Within PET-OMat-S (machine-learned potential), NiCuAl6 in P-6m2 is found to have an elastic stiffness constant C11 of 111.1 GPa, an elastic stiffness constant C12 of 136.4 GPa, an elastic stiffness constant C13 of 52.14 GPa, an elastic stiffness constant C33 of 159.3 GPa and an elastic stiffness constant C44 of 16.91 GPa.